Computed values

Q: What does r²SCAN+rVV10 give for the etch step (*N)2(*NH)SiBr + HF(g) → (*N)2SiBrF···*NH2 (HF adding across the Si-N back bond (to *NH)) on β-Si₃N₄(0001) slab capped with 6.0 NH₂/nm² and 6.0 NH/nm² (1.50 nm² surface cell) (remark: charges from the smooth valence density)?
A: The summed Bader partial charge of the atoms supplied by the gas (transition state) is -0.24 e.

Q: What does r²SCAN+rVV10 give for the etch step (*O)2Si(OH)2 + H2O(g) → (*O)Si(OH)3 + *OH (H2O breaking the Si-O back bond, with a neighbouring group of the surface as the proton's relay; once the site has reacted with 1 H2O) on amorphous SiO2 with 4.1 OH per nm² (at the Si that starts bonded to O at 1.62, O at 1.63, O at 1.63 and O at 1.64 Å, whose 1.64 Å bond breaks, 1.45 nm² cell) (remark: one patch of a glass that a learned potential made; one site of one small amorphous model; the surface is metastable, as it has a lower form; charges from the smooth valence density)?
A: The total QTAIM charge of the gas-derived atoms with the reaction products adsorbed is -0.10 e.